Calculated properties

Na2In2RhO6 (sodium indium rhodium oxide) in #12; DFT (r2SCAN); enthalpy of formation -1.56 eV atom⁻¹
Ca4ZnTa3N8 in R-3m; DFT (r2SCAN); enthalpy of formation -1.27 eV atom⁻¹
LiCa2NSe in #123; DFT (r2SCAN); enthalpy of formation -1.41 eV atom⁻¹
Sm-Mg-Ga compound SmMgGa in #189; DFT (r2SCAN); enthalpy of formation -0.58 eV atom⁻¹
Ca-Ag-Al compound Ca3Ag3Al8 in #71; DFT (r2SCAN); enthalpy of formation -0.29 eV atom⁻¹
TlMn3S5 (thallium manganese sulfide) in #2; DFT (r2SCAN); enthalpy of formation -0.84 eV atom⁻¹
Mg-Ga-Al compound Mg16GaAl12 in #160; DFT (r2SCAN); enthalpy of formation -0.01 eV atom⁻¹
ordered FeSe1.5S0.5 in #6; DFT (r2SCAN); enthalpy of formation -0.33 eV atom⁻¹
C16H18OS in #2; r2SCAN+rVV10; enthalpy of formation -0.09 eV atom⁻¹
TmNi3Ga2 in P6/mmm; DFT (r2SCAN); enthalpy of formation -0.57 eV atom⁻¹
Ba-Pd-Au-Ga compound Ba2Pd3AuGa4 in #115; DFT (r2SCAN); enthalpy of formation -0.67 eV atom⁻¹
TaFeRu2 in Fm-3m; DFT (r2SCAN); enthalpy of formation -0.31 eV atom⁻¹
SrCmIO6 in P-31c; DFT (r2SCAN); enthalpy of formation -1.96 eV atom⁻¹
C11H11N5O4 in #2; r2SCAN+rVV10; enthalpy of formation -0.25 eV atom⁻¹
Pd-Ga-Bi compound Pd4GaBi in #53; DFT (r2SCAN); enthalpy of formation -0.36 eV atom⁻¹
RbInPo2 in #140; r2SCAN+rVV10; enthalpy of formation -0.72 eV atom⁻¹
Zn2Mo3O8 in P63mc; r2SCAN+U; enthalpy of formation -1.85 eV atom⁻¹
K2AgCuCl6 (potassium silver copper chloride) in #12; r2SCAN+rVV10; enthalpy of formation -1.37 eV atom⁻¹
Mn-Pd-Cu compound MnPd2Cu in #139; DFT (r2SCAN); enthalpy of formation -0.35 eV atom⁻¹
K2SCl4 in #139; r2SCAN+rVV10; enthalpy of formation -1.40 eV atom⁻¹
TlS2IO8 in #12; DFT (r2SCAN); enthalpy of formation -1.07 eV atom⁻¹
Cs2KPdF6 (cesium potassium palladium fluoride) in #139; DFT (r2SCAN); enthalpy of formation -2.50 eV atom⁻¹
Hf2VAuN (hafnium vanadium gold nitride) in #123; DFT (r2SCAN); enthalpy of formation -1.02 eV atom⁻¹
Eu2Pt2O7 (europium platinum oxide) in #227; DFT (r2SCAN); enthalpy of formation -1.91 eV atom⁻¹